{"formula": "tetragonal AgGa3As2Se2", "sg": "P-4m2, tetragonal", "xc": "r2SCAN", "average phonon frequency of the Ag atoms [1/cm]": 73, "average phonon frequency of the Ga atoms [1/cm]": 173, "average phonon frequency of the As atoms [1/cm]": 189, "average phonon frequency of the Se atoms [1/cm]": 150}
{"formula": "monoclinic YAgTeSe", "sg": "P21, monoclinic", "xc": "r²SCAN+rVV10", "average phonon frequency of the Ag atoms [1/cm]": 71, "average phonon frequency of the Y atoms [1/cm]": 130, "average phonon frequency of the Te atoms [1/cm]": 108, "average phonon frequency of the Se atoms [1/cm]": 132}
{"formula": "C15b AuBe5", "xc": "r2SCAN", "average phonon frequency of the Au atoms [1/cm]": 98, "average phonon frequency of the Be atoms [1/cm]": 464}
{"formula": "monoclinic Ba2TiOF6", "sg": "Cc, monoclinic", "xc": "r2SCAN", "average phonon frequency of the Ba atoms [1/cm]": 100, "average phonon frequency of the Ti atoms [1/cm]": 352, "average phonon frequency of the O atoms [1/cm]": 430, "average phonon frequency of the F atoms [1/cm]": 257}
{"formula": "orthorhombic Ti6Ge5", "sg": "Ibam, orthorhombic", "xc": "r2SCAN", "average phonon frequency of the Ti atoms [1/cm]": 225, "average phonon frequency of the Ge atoms [1/cm]": 179}
{"formula": "tetragonal MnHfSnO6", "sg": "P42nm, tetragonal", "xc": "r²SCAN+U", "average phonon frequency of the Mn atoms [1/cm]": 336, "average phonon frequency of the Hf atoms [1/cm]": 152, "average phonon frequency of the Sn atoms [1/cm]": 209, "average phonon frequency of the O atoms [1/cm]": 463}
{"formula": "alpha-Cs2CdI4", "sg": "P21/m, monoclinic", "xc": "r²SCAN+rVV10", "average phonon frequency of the Cs atoms [1/cm]": 47, "average phonon frequency of the Cd atoms [1/cm]": 101, "average phonon frequency of the I atoms [1/cm]": 62}
{"formula": "C7H6CuN4", "sg": "Cmcm", "xc": "r²SCAN+rVV10", "average phonon frequency of the Cu atoms [1/cm]": 223, "average phonon frequency of the C atoms [1/cm]": 867, "average phonon frequency of the N atoms [1/cm]": 745, "average phonon frequency of the H atoms [1/cm]": 1642}
{"formula": "alpha-Li2O", "xc": "r2SCAN", "average phonon frequency of the Li atoms [1/cm]": 473, "average phonon frequency of the O atoms [1/cm]": 390}
{"formula": "monoclinic MgMnGe2O6", "sg": "C2/c, monoclinic", "xc": "r²SCAN+U", "average phonon frequency of the Mg atoms [1/cm]": 324, "average phonon frequency of the Mn atoms [1/cm]": 187, "average phonon frequency of the Ge atoms [1/cm]": 297, "average phonon frequency of the O atoms [1/cm]": 475}
{"formula": "rhombohedral K2BiInI6", "sg": "R3, rhombohedral", "xc": "r²SCAN+rVV10", "average phonon frequency of the K atoms [1/cm]": 91, "average phonon frequency of the Bi atoms [1/cm]": 76, "average phonon frequency of the In atoms [1/cm]": 60, "average phonon frequency of the I atoms [1/cm]": 57}
{"formula": "monoclinic ordered CaHf0.5Ti0.5O3", "sg": "P21/c, monoclinic", "xc": "r2SCAN", "average phonon frequency of the Ca atoms [1/cm]": 208, "average phonon frequency of the Hf atoms [1/cm]": 161, "average phonon frequency of the Ti atoms [1/cm]": 308, "average phonon frequency of the O atoms [1/cm]": 411}